DFT-PBEsol run on Pb2SrTe3(10-10) slab (space group P-3m1, trigonal), t_film = 11.9 Å finished: ionization energy = 4.69 eV
DFT-r2SCAN run on HfTlSe2Cl(010) slab (space group P2_1/m, monoclinic), t_film = 11.3 Å finished: ionization energy = 5.73 eV
DFT-PBEsol run on Ra2TeH2, (101) film, about 8 Å thick (on the ordered crystal's own axes), with F for the outermost H finished: ionization energy = 2.66 eV
DFT-r2SCAN run on GaIn3P4(100) slab (space group I-42m, tetragonal), t_film = 14.4 Å finished: ionization energy = 5.55 eV
DFT (LDA) run on BeNaP(11-20) slab (space group P-6m2, hexagonal), t_film = 20.1 Å finished: ionization energy = 4.16 eV
DFT-PBEsol run on double perovskite CuIrSr2O6(100) slab, t_film = 5.3 Å (remark: not the ground state) finished: ionization energy = 4.61 eV
DFT-PBEsol run on Mg2SrO3(010) slab (space group Immm, orthorhombic), t_film = 6.2 Å finished: ionization energy = 3.98 eV
rev-vdW-DF2 run on RuPS(100) slab (space group P2_1/c, monoclinic), t_film = 5.3 Å finished: ionization energy = 5.18 eV
r²SCAN+D3(BJ) run on AsSeCl (space group C2/m, monoclinic), two-dimensional structure, 1L finished: ionization energy = 6.26 eV
r²SCAN+D3(BJ) run on BiSb3SeTe5 (space group Cm, monoclinic), two-dimensional structure, 2 monolayers (remark: doubtful) finished: ionization energy = 4.78 eV
PBEsol+D3 run on Ga3InSe3S (space group Pm, monoclinic), two-dimensional structure, 2 monolayers (remark: doubtful) finished: ionization energy = 5.29 eV
DFT-HSE06 run on copper indium sulfide, (010) slab, slab thickness of about 8 Å, surface indexed in the ordered cell finished: ionization energy = 5.86 eV
LAK run on CaLi2I4(110) slab (space group C2/m, monoclinic), t_film = 4.3 Å finished: ionization energy = 6.67 eV
r²SCAN+D3(BJ)-ATM run on SbAsO3, neutral V_Sb in a sheet, 30-atom supercell (remark: doubtful) finished: ionization energy = 6.79 eV
DFT (LDA) run on O3-nickel dioxide, two-dimensional structure, 4 monolayers finished: ionization energy = 8.18 eV
DFT-HSE06 run on Hg2CdSTe2(100) slab (space group Imm2, orthorhombic), t_film = 11.2 Å finished: ionization energy = 5.51 eV
DFT-HSE06 run on Sn4HfSSe9, two-dimensional structure (remark: doubtful) finished: ionization energy = 6.43 eV
DFT-r2SCAN run on Pb2SnS3 (space group Immm), (100) surface, 8.3 Å film finished: ionization energy = 4.63 eV
TM run on Ga2BP3(11-20) slab (space group P3m1, trigonal), t_film = 7.3 Å finished: ionization energy = 5.41 eV
rev-vdW-DF2 run on silver chloride(11-20) slab (space group R3m, rhombohedral), t_film = 4.2 Å finished: ionization energy = 6.32 eV; vs expt.: AgCl (Fm-3m): ionisation energy 6 eV (photoemission threshold)
r²SCAN+D3(BJ) run on Mo2SeS3 (space group Pm), sheet, 3 layers (remark: doubtful) finished: ionization energy = 5.81 eV
DFT-HSE06 run on Ga5N2As2Sb(11-20) slab (space group R3m, rhombohedral), t_film = 3.7 Å finished: ionization energy = 5.71 eV
r²SCAN+D4 run on Cs2CuAuI6 (space group I4/mmm), (100) surface, 16.1 Å film finished: ionization energy = 5.93 eV
HSEsol run on AlNaSe2(010) slab (space group C2/c, monoclinic), t_film = 13.2 Å finished: ionization energy = 6.60 eV